Simulation summary

With r2SCAN+rVV10, we obtain for As2Au3Na2Rb (R-3m, No. 166) a number of 4p electrons per arsenic atom in filled states of 4.2 and a mean energy of the filled arsenic 4p states measured from the valence band edge of -2.68 eV. With r2SCAN+rVV10, we obtain for AgO2PoRb5 (P4/mmm, No. 123) a number of 4p electrons per rubidium atom in filled states of 6.0, a mean energy of the filled rubidium 4p states measured from the valence band edge of -11.23 eV, a number of 4d electrons per silver atom in filled states of 9.6, a mean energy of the filled silver 4d states measured from the valence band edge of -3.68 eV, a number of 6p electrons per polonium atom in filled states of 5.3 and a mean energy of the filled polonium 6p states measured from the valence band edge of -0.93 eV. With r2SCAN+rVV10, we obtain for PdPt5Te12 (C2/m, No. 12) a number of 5p electrons per tellurium atom in filled states of 4.1 and a tellurium 5p band centre (filled states only, Fermi level at zero) of -3.67 eV. With r2SCAN+U+rVV10, we obtain for CdCl5MnRb (C2/c, No. 15) a number of 4p electrons per rubidium atom in filled states of 6.0, a mean energy of the filled rubidium 4p states measured from the valence band edge of -8.72 eV, a number of 4d electrons per cadmium atom in filled states of 10, a mean energy of the filled cadmium 4d states measured from the valence band edge of -6.84 eV, a number of 3d electrons per manganese atom in filled states of 5.2 and a mean energy of the filled manganese 3d states measured from the valence band edge of -2.35 eV. With r2SCAN, we obtain for Ba2PtGa7 (P-4m2) a number of 4p electrons per gallium atom in filled states of 2.3 and a gallium 4p band centre (filled states only, Fermi level at zero) of -3.21 eV. Calculations on NaLi2NpBr8 (P-1) with r2SCAN+U yield a number of 6d electrons per neptunium atom in filled states of 2.4, a number of 5f electrons per neptunium atom in filled states of 3.8, a mean energy of the filled neptunium 5f states measured from the valence band edge of -1.59 eV, a number of 4p electrons per bromine atom in filled states of 5.4 and a mean energy of the filled bromine 4p states measured from the valence band edge of -1.43 eV. Calculations on C8H12Cl2N2O2 (P-1, No. 2) with r2SCAN+rVV10 yield a number of 2p electrons per nitrogen atom in filled states of 3.3, a mean energy of the filled nitrogen 2p states measured from the valence band edge of -4.90 eV, a number of 3p electrons per chlorine atom in filled states of 5.1 and a mean energy of the filled chlorine 3p states measured from the valence band edge of -2.61 eV. Calculations on Cr2FeO8Rb (Pnma, No. 62) with r2SCAN+U yield a number of 4p electrons per rubidium atom in filled states of 6.0, a mean energy of the filled rubidium 4p states measured from the valence band edge of -8.13 eV, a number of 3d electrons per iron atom in filled states of 5.6, a mean energy of the filled iron 3d states measured from the valence band edge of -5.54 eV, a number of 3d electrons per chromium atom in filled states of 3.9 and a mean energy of the filled chromium 3d states measured from the valence band edge of -3.63 eV. With r2SCAN, we obtain for Cu2GaInSe4 (I-42m, No. 121) a number of 3d electrons per copper atom in filled states of 9.8, a mean energy of the filled copper 3d states measured from the valence band edge of -1.87 eV, a number of 5s electrons per indium atom in filled states of 1.1, a mean energy of the filled indium 5s states measured from the valence band edge of -6.66 eV, a number of 5p electrons per indium atom in filled states of 1.5 and a number of 4s electrons per gallium atom in filled states of 1.1. With r2SCAN, we obtain for FO10Rb2ScSi4 (P21/m, No. 11) a number of 2p electrons per oxygen atom in filled states of 5.2, a mean energy of the filled oxygen 2p states measured from the valence band edge of -2.46 eV, a number of 2p electrons per fluorine atom in filled states of 5.6 and a mean energy of the filled fluorine 2p states measured from the valence band edge of -2.63 eV. Calculations on Cs3Ag2YF9 (P-3m1) with r2SCAN yield a number of 5p electrons per cesium atom in filled states of 5.9, a cesium 5p band centre (filled states only, Fermi level at zero) of -7.18 eV, a number of 4d electrons per silver atom in filled states of 9.6, a silver 4d band centre (filled states only, Fermi level at zero) of -2.22 eV, a number of 4d electrons per yttrium atom in filled states of 1.0 and an yttrium 4d band centre (filled states only, Fermi level at zero) of -4.76 eV. Calculations on Ac2HgO4 (C2/m) with r2SCAN yield a number of 5d electrons per mercury atom in filled states of 9.6, a mean energy of the filled mercury 5d states measured from the valence band edge of -6.33 eV, a number of 6d electrons per actinium atom in filled states of 1.1, a mean energy of the filled actinium 6d states measured from the valence band edge of -1.83 eV, a number of 5f electrons per actinium atom in filled states of 0.4 and a mean energy of the filled actinium 5f states measured from the valence band edge of -1.30 eV. Calculations on CFeSc (Cmmm, No. 65) with r2SCAN yield a number of 3d electrons per scandium atom in filled states of 1.9, a scandium 3d band centre (filled states only, Fermi level at zero) of -2.41 eV, a number of 3d electrons per iron atom in filled states of 6.7, an iron 3d band centre (filled states only, Fermi level at zero) of -2.65 eV, a number of 2p electrons per carbon atom in filled states of 3.5 and a carbon 2p band centre (filled states only, Fermi level at zero) of -3.93 eV. Calculations on B4Fe4Sc (P42/n, No. 86) with r2SCAN yield a number of 3d electrons per scandium atom in filled states of 1.7, a scandium 3d band centre (filled states only, Fermi level at zero) of -2.86 eV, a number of 3d electrons per iron atom in filled states of 6.8, an iron 3d band centre (filled states only, Fermi level at zero) of -2.78 eV, a number of 2p electrons per boron atom in filled states of 2.7 and a boron 2p band centre (filled states only, Fermi level at zero) of -4.48 eV. Calculations on In2(C2O4)3·6H2O (P21/c, No. 14) with r2SCAN+rVV10 yield a number of 2p electrons per carbon atom in filled states of 1.8, a mean energy of the filled carbon 2p states measured from the valence band edge of -6.04 eV, a number of 2p electrons per oxygen atom in filled states of 4.8 and a mean energy of the filled oxygen 2p states measured from the valence band edge of -3.25 eV. Calculations on Ba(ClO4)2·3H2O (P63/m, No. 176) with r2SCAN yield a number of 2p electrons per oxygen atom in filled states of 4.8 and a mean energy of the filled oxygen 2p states measured from the valence band edge of -2.78 eV.